DFT results

formula; system; method; remark; result
hydroxylated α-cristobalite SiO₂(101) with 4.9 single silanols per nm²; "reaction O-MoOCl3* + H2S → O-MoOCl2(SH)* + HCl (co-reactant's ligand exchange; following O-H* + MoOCl4 → O-MoOCl3* + HCl; the grafted Mo is bonded to one O of the surface), 1.63 nm² cell"; HSE06-D3(BJ)//r2SCAN+rVV10; not checked against measurements; "E_ads before reaction (negative = bound) -0.49 eV; reaction energy from separated reactants to separated products 0.17 eV; energy of the separated products relative to the separated reactants, at the best site found 0.12 eV; E(adsorbed products) − E(separated reactants), before desorption -0.11 eV; energy cost of desorbing the gaseous product from the surface 0.28 eV"
otherwise hydrogen-terminated Si(110) surface; reaction NH3(g) → NH2* + H* (dissociative adsorption) at two bonded surface atoms (bare Si and bare Si), 1.25 nm² cell; HSE06-D3(BJ)//r2SCAN+rVV10 with a CCSD(T) cluster correction; not checked against measurements; "E_ads before reaction (negative = bound) -1.52 eV; E(product) − E(separated reactants) -2.47 eV"
clean Si(001) (2×1) with two atomic layers of Ge on top; reaction AsH3(g) → AsH2* + H* (dissociative adsorption) at the two atoms of one dimer (bare Ge and bare Ge), 2.36 nm² cell; HSE06-D3(BJ)//r2SCAN+rVV10; not checked against measurements; "E_ads before reaction (negative = bound) -1.01 eV; E(product) − E(separated reactants) -1.83 eV"